DFT results

CdAl₂Te₄ [P-42m, tetragonal] by mBEEF -> computed band gap 1.91 eV
PtPdGeSi [Pm], -2% uniaxial strain along [001] by AM05 -> computed band gap 0.00 eV
PtTaNbTe₆ [Cm, monoclinic], +3% biaxial strain in the (001) plane, other dimensions held by HSE12s -> computed band gap 0.00 eV
C₂Cl₄N₃P [Cmcm, orthorhombic], at 1.5 GPa by evGW0@r2SCAN -> computed band gap 6.36 eV
CoIn₈ [P-62m, hexagonal] by PBEsol+DMFT -> computed band gap 0.00 eV
CsKAl₂Pb₂ [P4mm, tetragonal], on the lattice of CsKIn2Pb2 by HSEsol -> computed band gap 0.00 eV
Y₁₀CdAg [Cmmm, orthorhombic] by BEEF-vdW -> computed band gap 0.00 eV
TiAgCuAl [F-43m, cubic] by LDA -> computed band gap 0.00 eV
Cu₄P₃S₄ [P-1, triclinic], on the lattice of Cu4P3Se4 by HSE -> computed band gap 2.00 eV
Hf₂Sn₃Te₁₀ [C2/m, monoclinic] by rev-vdW-DF2 -> computed band gap 0.00 eV
Na₂H₂Te [C2/c, monoclinic] by HLE17 -> computed band gap 3.71 eV
cubic perovskite cesium calcium hydride by r²SCAN -> computed band gap 3.63 eV
Sc₂STe₂ [R-3m, rhombohedral], +0.8% biaxial strain in the (0001) plane by MGGAC -> computed band gap 0.49 eV
AgCd₂GaSe₄ [Cm, monoclinic], +1% biaxial strain in the (010) plane by GGA-PBEsol -> computed band gap 0.00 eV [experiment: unstrained AgCd2GaSe4 (phase not stated): band gap = 1.74 eV (77 K, approximate value)]
Mg₂CdZnTe₄ [Cm, monoclinic], -0.5% uniaxial strain along [001] by evGW0@r2SCAN -> computed band gap 2.79 eV
Co₉ZnGa₂ [P4/mmm, tetragonal], on the lattice of Cu9ZnGa2 by PBEsol+DMFT -> computed band gap 0.00 eV